Simulation summary

CaYRhGa (Amm2, No. 38) / HSE06 hybrid DFT (remark: doubtful: it includes the strain energy of another functional's geometry) / energy of formation: -0.7 eV/atom
VTe2H (R3m), sheet, 1 layer / r2SCAN+D3(BJ) / energy of formation: -0.2 eV/atom
Ca2Y4AlGaO2 (I4/mmm, No. 139) / SevenNet-0 (machine-learned potential) / energy of formation: -1.5 eV/atom
In2Sb4TeSe7 (Pm, No. 6) / PET-MAD-S 1.6 (machine-learned potential) (remark: doubtful: it includes the strain energy of another functional's geometry) / energy of formation: -0.3 eV/atom
Sr2LaYO8 (Cm) / HSE06 hybrid DFT / energy of formation: -2.3 eV/atom
ZrNiCuSi2 (I-4m2, No. 119) / r2SCAN+rVV10 / energy of formation: -0.7 eV/atom
Ir3Co11 (P-6m2, No. 187) / rVV10 (remark: doubtful: it includes the strain energy of another functional's geometry) / energy of formation: 0.1 eV/atom
MgMn2Zn3Se6 (P-62m, No. 189) / GGA-PBEsol / energy of formation: -0.5 eV/atom
Ag4CuIn (P3m1, No. 156) / MACE-MPA-0 (machine-learned potential) / energy of formation: 0.1 eV/atom
BeCd4SSe4 (R3m, No. 160) / r2SCAN-L (remark: doubtful: it includes the strain energy of another functional's geometry) / energy of formation: -0.7 eV/atom
Ni12AlAs3 (P4/mmm, No. 123) / r2SCAN meta-GGA (remark: doubtful: it includes the strain energy of another functional's geometry) / energy of formation: -0.2 eV/atom
Cs4K3RbHg4Te4 (P222) / MACE-MPA-0 (machine-learned potential) / energy of formation: -0.8 eV/atom
In3Bi3Se8 (R-3m, No. 166) / PET-OMAD-S (machine-learned potential) / energy of formation: -0.4 eV/atom
Mn6GeGa (Amm2, No. 38) / SevenNet-0 (machine-learned potential) (remark: doubtful) / energy of formation: 0.0 eV/atom
TaNbMoP3 (Cm, No. 8) / r2SCAN+SOC (remark: doubtful: it includes the strain energy of another functional's geometry) / energy of formation: -0.9 eV/atom
WCoNi2Si5 (P3m1, No. 156) / vdW-DF-cx (remark: doubtful: it includes the strain energy of another functional's geometry) / energy of formation: -0.3 eV/atom
NaO (sodium peroxide) (Cmce, No. 64) / GGA-PBEsol / energy of formation: -1.1 eV/atom; vs experimental value: Na2O2 (P-62m): formation enthalpy = -510.9 kJ/mol, or -1.324 eV/atom (298 K)
Ag2SnTe3 (Fdd2) / r2SCAN+D3(BJ) / energy of formation: -0.1 eV/atom
Zr2PtSi2Ge (Pmn21) / GGA-PBEsol / energy of formation: -0.9 eV/atom
Sc8Si (I4/mmm, No. 139) / MS-B86bl (remark: doubtful: it includes the strain energy of another functional's geometry) / energy of formation: -0.1 eV/atom
ZrTi2Pd3GeSi2 (Cm, No. 8) / SevenNet-l3i5 (machine-learned potential) / energy of formation: -0.7 eV/atom
Hf3Zr3FeSn2 (P-62m, No. 189) / r2SCAN+rVV10 / energy of formation: -0.3 eV/atom
Ba2MgBi2 (Cmc21) / PET-MAD-S 1.6 (machine-learned potential) / energy of formation: -1.0 eV/atom
Sn3Si2C (Cm, No. 8) / GGA-PBEsol / energy of formation: 0.4 eV/atom
CaMg4Pd2 (P4_2/mnm, No. 136) / DFT-LDA (remark: doubtful: it includes the strain energy of another functional's geometry) / energy of formation: -0.5 eV/atom
Y3Cu4Zn2 (C2/m) / r2SCAN+rVV10 (remark: doubtful: it includes the strain energy of another functional's geometry) / energy of formation: -0.3 eV/atom
Nb2WRh3Al6 (Cmmm, No. 65) / revTPSS (remark: doubtful: it includes the strain energy of another functional's geometry) / energy of formation: -0.6 eV/atom
Ag3Cu2 (R-3m, No. 166) / PET-OMat-S (machine-learned potential) / energy of formation: 0.1 eV/atom
In4Sb3P (P-43m, No. 215) / WC (remark: doubtful: it includes the strain energy of another functional's geometry) / energy of formation: -0.1 eV/atom
Ca4AuAgN2 (Amm2, No. 38) / SevenNet-l3i5+D3(BJ) (machine-learned potential) / energy of formation: -0.8 eV/atom
Cu2CdSiTe4 (Aem2, No. 39) / r2SCAN meta-GGA / energy of formation: -0.2 eV/atom
BS2 (boron disulfide) (P2_1/c, No. 14) / r2SCAN+D3(BJ) / energy of formation: -0.5 eV/atom